DFT results

Task: estimate the TASK result for MgCdS2 (R-3m).
Answer: calculated Eg (direct) 3.052 eV

Task: estimate the optB88-vdW result for W2SSe2Te (Cm).
Answer: calculated Eg (direct) 1.234 eV